Computed values

We ran r2SCAN on Ti2CoAl3 (space group R-3m) and found that its atomic volume is 14.6 Å³/atom. When tetragonal SrSnC (space group P4/nmm) is calculated with TM, the density of states within about 0.2 eV of the Fermi energy is 0.351 states/eV per atom. When Cu2CdIn2Se3S2 (space group Cm) is calculated with HSE06, the ΔHf is -0.63 eV atom⁻¹. We ran PBEsol0 on rhombohedral NaCdTeI (space group R3m) and found that its theoretical Eg (direct) is 2.757 eV. When cubic MnFe3 (space group Pm-3m) is calculated with PET-OMat-S (machine-learned potential), the longitudinal wave speed cL in a polycrystal is 4.131 km/s, the transverse acoustic velocity vT in polycrystalline form is 2.871 km/s and the elastic Debye temperature θD is 417.0 K. We ran r2SCAN on trigonal Nb2Ta4Mo3 (space group P-3m1) and found that its ρ is 12.96 g/cc, its average nearest-neighbor distance is 2.733 Å, its a-axis lattice constant is 4.617 Å, its unit-cell parameter c is 8.314 Å and its mean distance d_avg of the 8 nearest atoms from the Ta site is 2.819 Å. We ran LDA on rhombohedral Ir3Au (space group R-3m) (+2% biaxial strain in the (0001) plane) and found that its theoretical band gap is 0.00 eV. We ran PET-OMAD-S (machine-learned potential) on CaCdC4N4S4 (space group C2) (remark: without LO-TO splitting) and found that its maximum zone-center phonon frequency (no LO-TO splitting) is 2029 1/cm. When pilsenite (Bi4Te3) (space group R-3m) is calculated with r2SCAN, the lowest optical phonon frequency at Γ (imaginary shown as negative) is 19.90 1/cm. When trigonal ZrVInC (space group P-3m1) is calculated with r2SCAN, the ΔHf is -0.60 eV atom⁻¹. When orthorhombic Sr2Cd2In6O12Te (space group Fmm2) is calculated with r2SCAN, the atomic volume is 21.6 Å³/atom. We ran LDA on orthorhombic Cd2Zn3S2Se3 (space group Imm2) (-0.75% uniaxial strain along [010]) and found that its E_strained − E_unstrained is 0.285 meV atom⁻¹ and its axial stress under uniaxial loading (tensile positive) is -0.540 GPa. We ran HSE06 on hexagonal PtCd5 (space group P-62m) (on the lattice of PtAg5) and found that its theoretical band gap is 0.00 eV. When orthorhombic BeCdSe2 (space group Pmc21) is calculated with GLLB-SC, the electron band mass is 0.18 m_e. We ran optB88-vdW on rhombohedral AlBP2 (space group R3m) (at 4.5 GPa) and found that its atomic volume is 15.9 Å³/atom. We ran LDA on tetragonal thorium nitride bromide (space group P4/nmm) (-0.5% biaxial strain in the (001) plane) (remark: doubtful: it relaxed to a cell whose proportions differ from the given one's by over 8%) and found that its atomic volume is 19.9 Å³/atom.